According to HSE06 with spin-orbit coupling, rhombohedral NaAcS$_2$ in R$\bar{3}$m has a HSE06 direct–fundamental gap difference including SOC of 0.26 eV and a HSE06 band gap reduction due to spin-orbit coupling of 0.02 eV.
According to derived from G0W0@HSE06, monoclinic Rb$_3$ZnP$_2$H in Cm (start: HSE06) has a G₀W₀ quasiparticle gap opening relative to HSE06 of 0.91 eV.
At the r2SCAN meta-GGA level, YbOsIrB2 in C2/c shows a cell volume per atom of 15 A^3/atom.
According to HSE06 hybrid DFT, tetragonal SrBe$_2$P$_2$ in I4/mmm has a computed bandgap of 1.3 eV.
According to r2SCAN meta-GGA, rhombohedral Zr$_2$WMo$_3$ in R$\bar{3}$m has a cell volume per atom of 18 A^3/atom.
At the r2SCAN+rVV10 level, LiAgH2 in P42/mcm shows a magnetic moment of 0.0 μB per atom.
At the r2SCAN meta-GGA level, orthorhombic La$_2$MnSi$_2$H$_2$ in Cmcm shows a cell volume per atom of 18 A^3/atom.
According to r2SCAN+D4, rhombohedral C$_3$O$_3$N$_3$Cl$_3$ (symclosene) in R$\bar{3}$c has a formation energy per atom of -0.3 eV atom⁻¹.
At the HSE06 hybrid DFT level, orthorhombic TlCaI$_3$ in Pnma shows a computed bandgap of 3.6 eV.
According to HSE06 hybrid DFT, triclinic NaP$_2$N$_4$H in P1 has a formation energy per atom of -0.6 eV atom⁻¹.
At the r2SCAN meta-GGA level, tetragonal ScCo$_4$P$_2$ in P4$_2$/mnm shows a crystallographic density D$_x$ of 6.84 g cm⁻³, an energy above the convex hull of competing phases of 48 meV per atom, a cohesive energy E$_c$ of 4.95 eV atom⁻¹ and a density of states at the Fermi level of 0.43 per eV per atom.
According to r2SCAN meta-GGA, orthorhombic Tl$_2$SrO$_4$ in Pnma has a computed bandgap of 0.5 eV.
According to HSE06 hybrid DFT, tetragonal Ca$_2$C$_3$ in I4/mmm has a computed minimum vertical gap between the valence and conduction bands of 1.53 eV.
According to DFT (PBE), monoclinic MgS$_2$O$_7$ (magnesium disulfate) in P2$_1$ has a cell volume per atom of 14 A^3/atom.
At the r2SCAN+U level, monoclinic Cs$_2$CoO$_3$ in C2/m shows a cell volume per atom of 22 A^3/atom.
According to r2SCAN+U, KMnCl3 in Pm-3m has a formation energy per atom of -1.9 eV atom⁻¹. In experiments on KMnCl3 (phase not stated), the formation enthalpy is -223.4 kcal/mol (298 K, solution calorimetry).